DFT results

amorphous indium gallium oxide with an atomic In:Ga ratio of 1:1, O atom (bonded to 1 In and 2 Ga; 3.46 Å from the defect) at interstitial H (charge -1; as a hydroxyl; nearest metals Ga at 2.3 Å, In at 2.6 Å, In at 2.7 Å, Ga at 2.7 Å and Ga at 2.7 Å); HSE06 on r²SCAN geometries (remark: such values missed their lab check; a learned potential made the glass; metals trap two of the electrons, and in HSE06 such forms are almost never as stable as charge +1; includes a lasting rearrangement of the glass); C_Q(¹⁷O): 5.44 MHz
NH3-mediated Si–O bond scission in the SiO2 model cluster Si(OSiH3)3-OH in water, with 3 extra explicit water molecules and 1 M etchant, via an associative route; r²SCAN-D4/SMD//B3LYP-D4 (remark: this method missed its lab check); ΔG(isolated reactants → Si–O cleavage TS4) at 25 °C: 100.1 kJ/mol; ΔG of the product complex vs. separated reactants (25 °C): 71.3 kJ/mol